At the r2SCAN level, tetragonal (P42/nmc) Hf0.5Zr0.5O2 with Ba on 6.25% of the cation sites and compensating vacancies on 3.12% of the O sites (clamped to the polar phase's (001) plane at -2% biaxial strain, in its own lowest orientation, one quasi-random Hf15Zr15Ba2O62 cell) (remark: the same calculation in r2SCAN+rVV10 missed its lab check; the tetragonal cell is distorted, and is tetragonal only on average) shows a ΔE relative to the polar Pca2_1 film of 2.5 meV per formula unit.
At the HSE06 on r²SCAN+rVV10 geometries level, antipolar orthorhombic (Pbca) ZrO2 with Sn on 6.25% of the cation sites (clamped to the polar phase's (001) plane at 0% biaxial strain, in its own lowest orientation, one quasi-random Zr30Sn2O64 cell) (remark: not checked against measurements) shows a ΔE relative to the polar Pca2_1 film of -2.2 meV per formula unit.
According to HSE06 on r²SCAN+rVV10 geometries, tetragonal (P42/nmc) ZrO2 with Zn on 3.12% of the cation sites and compensating vacancies on 1.56% of the O sites (clamped to the polar phase's (111) plane at +2% biaxial strain, in its own lowest orientation, one quasi-random Zr31ZnO63 cell) (remark: the same calculation in r2SCAN+rVV10 missed its lab check; the tetragonal cell is distorted, and is tetragonal only on average) has a ΔE relative to the polar Pca2_1 film of 0.3 meV per formula unit.
At the r²SCAN+rVV10 level, ZrO2 with the monoclinic P21/c structure, La acceptors on 6.25% of the cation sublattice, O-site vacancies (1.56%) providing charge compensation (coherent with the (111) plane of the polar phase at -3% biaxial strain, in its own most stable orientation, one SQS supercell (Zr30La2O63)) (remark: not checked against measurements) shows a ΔE relative to the polar Pca2_1 film of 25.5 meV per formula unit.
According to r²SCAN+rVV10, monoclinic (P21/c) ZrO2 with Be on 3.12% of the cation sites and compensating vacancies on 1.56% of the O sites (clamped to the polar phase's (001) plane at -2% biaxial strain, in its own lowest orientation, one quasi-random Zr31BeO63 cell) (remark: not checked against measurements) has a ΔE relative to the polar Pca2_1 film of -44.0 meV per formula unit.
According to LDA, Sr:Hf0.5Zr0.5O2 in the antipolar Pbca phase, 3.12 cation% Sr, with compensating V_O on 1.56% of O sites (coherent with the (001) plane of the polar phase at -2% biaxial strain, in its own most stable orientation, one SQS supercell (Zr16Hf15SrO63)) (remark: not checked against measurements) has a ΔE relative to the polar Pca2_1 film of -45.4 meV per formula unit.
According to LDA, Sc:Hf0.5Zr0.5O2 in the antipolar Pbca phase, 12.5 cation% Sc, with compensating V_O on 3.12% of O sites (coherent with the (001) plane of the polar phase at 0% biaxial strain, in its own most stable orientation, one SQS supercell (Hf14Zr14Sc4O62)) (remark: not checked against measurements) has a ΔE relative to the polar Pca2_1 film of -4.5 meV per formula unit.
According to r2SCAN, t-phase Hf0.5Zr0.5O2 (space group P42/nmc) with 6.25 cation% Sn (coherent with the (001) plane of the polar phase at -2% biaxial strain, in its own most stable orientation, one SQS supercell (Hf15Zr15Sn2O64)) (remark: the same calculation in r2SCAN+rVV10 missed its lab check; the tetragonal cell has distorted in this method) has a ΔE relative to the polar Pca2_1 film of 42.6 meV per formula unit.
At the LDA level, the polar Pca2₁ phase of Hf0.5Zr0.5O2 with 3.12 cat.% Zn and compensating vacancies on 1.56% of O sites (coherent with the (001) plane of the polar phase at -2% biaxial strain, in its own most stable orientation, one SQS supercell (Zr16Hf15ZnO63)) (remark: not checked against measurements) shows a ΔE relative to the polar Pca2_1 film of -25.1 meV per formula unit.
At the r²SCAN+rVV10 level, tetragonal P42/nmc ZrO2 with Al and Ta substituting 6.25% and 6.25% of the cations, respectively (coherent with the (001) plane of the polar phase at -2% biaxial strain, in its own most stable orientation, one SQS supercell (Zr28Al2Ta2O64)) (remark: this method missed its lab check) shows a ΔE relative to the polar Pca2_1 film of 4.7 meV per formula unit.
At the r2SCAN level, La:HfO2 in the antipolar Pbca phase, 6.25 cation% La, with compensating V_O on 1.56% of O sites (coherent with the (001) plane of the polar phase at +1% biaxial strain, in its own most stable orientation, one SQS supercell (Hf30La2O63)) (remark: not checked against measurements) shows a ΔE relative to the polar Pca2_1 film of -9.4 meV per formula unit.
According to r²SCAN+rVV10, the polar Pca2₁ phase of HfO2 with 6.25 cat.% Sr and compensating vacancies on 3.12% of O sites (coherent with the (001) plane of the polar phase at 0% biaxial strain, in its own most stable orientation, one SQS supercell (Hf30Sr2O62)) (remark: not checked against measurements) has a ΔE relative to the polar Pca2_1 film of 0.0 meV per formula unit.
According to PBEsol, the polar Pca2₁ phase of ZrO2 with 6.25 cat.% Lu and compensating vacancies on 1.56% of O sites (coherent with the (111) plane of the polar phase at 0% biaxial strain, in its own most stable orientation, one SQS supercell (Zr30Lu2O63)) (remark: not checked against measurements) has a ΔE relative to the polar Pca2_1 film of 0.0 meV per formula unit.
At the LDA level, the polar Pca2₁ phase of ZrO2 with 6.25 cat.% In and compensating vacancies on 1.56% of O sites (coherent with the (111) plane of the polar phase at -2% biaxial strain, in its own most stable orientation, one SQS supercell (Zr30In2O63)) (remark: not checked against measurements) shows a ΔE relative to the polar Pca2_1 film of -0.2 meV per formula unit.
At the r²SCAN+rVV10 level, P21/c ZrO2 (film constrained in plane to the (011) net of the polar phase, biaxially strained by +2%, in its own energetically favored orientation) (remark: not checked against measurements) shows a ΔE relative to the polar Pca2_1 film of 19.6 meV per formula unit.
At the PBEsol level, monoclinic (P21/c) HfO2 with Lu on 6.25% of the cation sites and compensating vacancies on 1.56% of the O sites (clamped to the polar phase's (001) plane at -2% biaxial strain, in its own lowest orientation, one quasi-random Hf30Lu2O63 cell) (remark: not checked against measurements) shows a ΔE relative to the polar Pca2_1 film of -41.9 meV per formula unit.
According to PBEsol, tetragonal P42/nmc Hf0.5Zr0.5O2 with La and Ta substituting 6.25% and 6.25% of the cations, respectively (coherent with the (001) plane of the polar phase at -2% biaxial strain, in its own most stable orientation, one SQS supercell (Hf14Zr14La2Ta2O64)) (remark: the same calculation in r2SCAN+rVV10 missed its lab check) has a ΔE relative to the polar Pca2_1 film of 10.8 meV per formula unit.
According to LDA, the polar Pca2₁ phase of HfO2 with 12.5 cat.% Al and compensating vacancies on 3.12% of O sites (coherent with the (111) plane of the polar phase at 0% biaxial strain, in its own most stable orientation, one SQS supercell (Hf28Al4O62)) (remark: not checked against measurements; a more distorted form of the stress-free polar phase is lower) has a ΔE relative to the polar Pca2_1 film of 0.0 meV per formula unit.
At the PBEsol level, Er:ZrO2 in the antipolar Pbca phase, 6.25 cation% Er, with compensating V_O on 1.56% of O sites (coherent with the (001) plane of the polar phase at 0% biaxial strain, in its own most stable orientation, one SQS supercell (Zr30Er2O63)) (remark: not checked against measurements) shows a ΔE relative to the polar Pca2_1 film of -5.5 meV per formula unit.
At the HSE06 on r²SCAN+rVV10 geometries level, HfO2 with the monoclinic P21/c structure, Sc acceptors on 12.5% of the cation sublattice, O-site vacancies (3.12%) providing charge compensation (coherent with the (001) plane of the polar phase at +2% biaxial strain, in its own most stable orientation, one SQS supercell (Hf28Sc4O62)) (remark: not checked against measurements) shows a ΔE relative to the polar Pca2_1 film of -92.6 meV per formula unit.
At the LDA level, antipolar orthorhombic Pbca HfO2 with a titanium cation fraction of 6.25% (coherent with the (001) plane of the polar phase at +2% biaxial strain, in its own most stable orientation, one SQS supercell (Hf30Ti2O64)) (remark: not checked against measurements) shows a ΔE relative to the polar Pca2_1 film of -24.1 meV per formula unit.
At the r²SCAN+rVV10 level, tetragonal P42/nmc HfO2 with La and Ta substituting 6.25% and 6.25% of the cations, respectively (coherent with the (001) plane of the polar phase at -2% biaxial strain, in its own most stable orientation, one SQS supercell (Hf28La2Ta2O64)) (remark: this method missed its lab check; the tetragonal cell is distorted, and is tetragonal only on average) shows a ΔE relative to the polar Pca2_1 film of 23.9 meV per formula unit.
At the HSE06 on r²SCAN+rVV10 geometries level, Mg:Hf0.5Zr0.5O2 in the antipolar Pbca phase, 6.25 cation% Mg, with compensating V_O on 3.12% of O sites (coherent with the (001) plane of the polar phase at -2% biaxial strain, in its own most stable orientation, one SQS supercell (Hf15Zr15Mg2O62)) (remark: not checked against measurements) shows a ΔE relative to the polar Pca2_1 film of -41.8 meV per formula unit.
According to r2SCAN, the polar Pca2₁ phase of ZrO2 with 12.5 cat.% La and compensating vacancies on 3.12% of O sites (coherent with the (111) plane of the polar phase at 0% biaxial strain, in its own most stable orientation, one SQS supercell (Zr28La4O62)) (remark: not checked against measurements; the polar phase is strongly distorted; the best-oriented polar phase is strongly distorted) has a ΔE relative to the polar Pca2_1 film of 0.0 meV per formula unit.
According to r2SCAN, monoclinic (P21/c) ZrO2 with Nd on 6.25% of the cation sites and compensating vacancies on 1.56% of the O sites (clamped to the polar phase's (111) plane at 0% biaxial strain, in its own lowest orientation, one quasi-random Zr30Nd2O63 cell) (remark: not checked against measurements) has a ΔE relative to the polar Pca2_1 film of 60.9 meV per formula unit.
At the r²SCAN+rVV10 level, the polar Pca2₁ phase of HfO2 with 12.5 cat.% Y and compensating vacancies on 3.12% of O sites (coherent with the (111) plane of the polar phase at +2% biaxial strain, in its own most stable orientation, one SQS supercell (Hf28Y4O62)) (remark: not checked against measurements) shows a ΔE relative to the polar Pca2_1 film of 0.0 meV per formula unit.
At the r²SCAN+rVV10 level, Al:ZrO2 in the antipolar Pbca phase, 12.5 cation% Al, with compensating V_O on 3.12% of O sites (coherent with the (111) plane of the polar phase at +2% biaxial strain, in its own most stable orientation, one SQS supercell (Zr28Al4O62)) (remark: not checked against measurements; the polar phase is strongly distorted; the antipolar phase is strongly distorted) shows a ΔE relative to the polar Pca2_1 film of 33.0 meV per formula unit.
At the r²SCAN+rVV10 level, the polar Pca2₁ phase of ZrO2 with 12.5 cat.% Y and compensating vacancies on 3.12% of O sites (coherent with the (001) plane of the polar phase at +2% biaxial strain, in its own most stable orientation, one SQS supercell (Zr28Y4O62)) (remark: not checked against measurements; a more distorted form of the stress-free polar phase is lower) shows a ΔE relative to the polar Pca2_1 film of -16.4 meV per formula unit.
According to LDA, the antipolar Pbca phase of ZrO2 with 3.12% of anion sites occupied by N and 1.56% of O sites left vacant for charge compensation (in its most stable orientation for a coherent match to the (001) plane of the polar polymorph under +2% biaxial strain, Zr32O61N2 supercell) (remark: not checked against measurements) has a ΔE relative to the polar Pca2_1 film of -22.4 meV per formula unit.
At the HSE06 on r²SCAN+rVV10 geometries level, Lu:Hf0.5Zr0.5O2 in the antipolar Pbca phase, 6.25 cation% Lu, with compensating V_O on 1.56% of O sites (coherent with the (111) plane of the polar phase at +2% biaxial strain, in its own most stable orientation, one SQS supercell (Hf15Zr15Lu2O63)) (remark: not checked against measurements) shows a ΔE relative to the polar Pca2_1 film of -2.2 meV per formula unit.
According to HSE06 on r²SCAN+rVV10 geometries, Sc-doped tetragonal (P42/nmc) HfO2 with Sc on 6.25% of cation sites and compensating vacancies on 1.56% of O sites (coherent with the (111) plane of the polar phase at 0% biaxial strain, in its own most stable orientation, one SQS supercell (Hf30Sc2O63)) (remark: the same calculation in r2SCAN+rVV10 missed its lab check; the tetragonal cell is distorted, and is tetragonal only on average) has a ΔE relative to the polar Pca2_1 film of 43.6 meV per formula unit.
According to r2SCAN, polar orthorhombic (Pca21) HfO2 with La on 12.5% of the cation sites and compensating vacancies on 3.12% of the O sites (clamped to the polar phase's (111) plane at 0% biaxial strain, in its own lowest orientation, one quasi-random Hf28La4O62 cell) (remark: not checked against measurements) has a ΔE relative to the polar Pca2_1 film of 0.3 meV per formula unit.